| Crystal | Space group | Functional | Result |
|---|---|---|---|
| In₂Pt₃Si | Cmcm | r2SCAN | Bader partial charge averaged over Pt sites -0.99 e; Bader partial charge averaged over In sites 0.86 e; Bader partial charge averaged over Si sites 1.25 e |
| AuBa₄Pt₂ | I4̄2d | r2SCAN | Bader partial charge averaged over Ba sites 1.17 e; Bader partial charge averaged over Pt sites -1.68 e; Bader partial charge averaged over Au sites -1.31 e |
| MgNi₂Pt₉ | P4/mmm | r2SCAN | Bader partial charge averaged over Mg sites 1.66 e; Bader partial charge averaged over Ni sites 0.55 e; Bader partial charge averaged over Pt sites -0.31 e |
| Al₂Au₂CaMg₂ | R3̄m | r2SCAN | Bader partial charge averaged over Ca sites 1.42 e; Bader partial charge averaged over Mg sites 1.53 e; Bader partial charge averaged over Au sites -3.38 e; Bader partial charge averaged over Al sites 1.13 e |
| Ni₄PtV | P2₁/m | r2SCAN | Bader partial charge averaged over V sites 1.22 e; Bader partial charge averaged over Ni sites -0.09 e; Bader partial charge averaged over Pt sites -0.85 e |
| CoScZn | Pnma | r2SCAN | Bader partial charge averaged over Sc sites 1.49 e; Bader partial charge averaged over Co sites -1.10 e; Bader partial charge averaged over Zn sites -0.40 e |
| F₄NaTb | I4₁/amd | r2SCAN | Bader partial charge averaged over Na sites 0.91 e; Bader partial charge averaged over Tb sites 2.39 e; Bader partial charge averaged over F sites -0.82 e |
| La₃O₁₂Ti₄ | Amm2 | r2SCAN+U | Bader partial charge averaged over La sites 2.15 e; Bader partial charge averaged over Ti sites 2.31 e; Bader partial charge averaged over O sites -1.31 e |
| O₂₁S₆Sb₂ | P1̄ | r2SCAN+rVV10 | Bader partial charge averaged over Sb sites 2.26 e; Bader partial charge averaged over S sites 4.00 e; Bader partial charge averaged over O sites -1.36 e |
| Ge₂LaPd₃ | P6₃/mmc | r2SCAN | Bader partial charge averaged over La sites 1.60 e; Bader partial charge averaged over Pd sites -0.47 e; Bader partial charge averaged over Ge sites -0.10 e |
| Cd₂Mg₂RbSb₃ | Pmmm | r2SCAN+rVV10 | Bader partial charge averaged over Rb sites 0.80 e; Bader partial charge averaged over Mg sites 1.56 e; Bader partial charge averaged over Cd sites 0.19 e; Bader partial charge averaged over Sb sites -1.43 e |
| HfZr3N4 | R-3m | r2SCAN | Bader partial charge averaged over Hf sites 2.11 e; Bader partial charge averaged over Zr sites 1.95 e; Bader partial charge averaged over N sites -1.99 e |
| C₁₀H₂₄GaN₃ | P1̄ | r2SCAN+rVV10 | Bader partial charge averaged over N sites -1.10 e; Bader partial charge averaged over H sites 0.01 e; Bader partial charge averaged over Ga sites 1.33 e; Bader partial charge averaged over C sites 0.18 e |
| AsS₂Sc₆Se₃ | C2/m | r2SCAN | Bader partial charge averaged over Sc sites 1.61 e; Bader partial charge averaged over As sites -1.89 e; Bader partial charge averaged over Se sites -1.45 e; Bader partial charge averaged over S sites -1.72 e |
| Ag₂Bi₂O₆Pd | C2/m | r2SCAN | Bader partial charge averaged over Ag sites 0.57 e; Bader partial charge averaged over Bi sites 1.91 e; Bader partial charge averaged over Pd sites 1.46 e; Bader partial charge averaged over O sites -1.07 e |
| BLaPdPt₃ | P6/mmm | r2SCAN | Bader partial charge averaged over La sites 1.71 e; Bader partial charge averaged over Pd sites -0.30 e; Bader partial charge averaged over Pt sites -0.58 e; Bader partial charge averaged over B sites 0.31 e |